First-principles data

We ran LDA on BGaNSb [No. 156] (under 1.5 GPa) and found that its calculated energy gap is 0.0 eV.
We ran r²SCANh on the magnesium beryllium cadmium sulfide MgBeCd4S6 [No. 8] and found that its calculated energy gap is 2.9 eV.
We ran r²SCAN on intermetallic Hf2Ir3Ni4 [No. 12] (in the Hf2Co3Ni4 lattice) and found that its calculated energy gap is 0.0 eV.
We ran PBEsol on Co2Ge3Ni5Si [No. 156] (applied [1-100]–[11-20] shear of +1.8%) and found that its calculated energy gap is 0.0 eV.
When WSi [P213] (+1.5% uniaxial strain along [111]) is calculated with LDA, the calculated energy gap is 0.0 eV.
When C12H18Cd2Cl4N6Te2 [No. 2] is calculated with vdW-DF3-opt2, the calculated energy gap is 1.9 eV.
We ran TASK on MgCdZnSe3 [P63mc] (at 6 GPa) and found that its calculated energy gap is 2.8 eV.
We ran PBEsol on the hafnium gallium oxide Hf4GaO8 [No. 216] ((001) biaxial strain, ε = -0.5%) and found that its calculated energy gap is 0.0 eV.
We ran v2-sregTM on the sodium aluminum sulfide NaAlS2 [No. 166] and found that its calculated energy gap is 1.1 eV.
When the calcium zirconium tin sulfide Ca2ZrSnS6 [No. 14] (+1.6% (001) biaxial strain, out-of-plane dimension fixed) is calculated with HSE06@PBE, the calculated energy gap is 1.4 eV.
We ran HSE12 on AlCd2GaHf2Ti2 [No. 25] and found that its calculated energy gap is 0.0 eV.
We ran PBEsol+DMFT on intermetallic Co3AgAu3 [No. 107] and found that its calculated energy gap is 0.0 eV.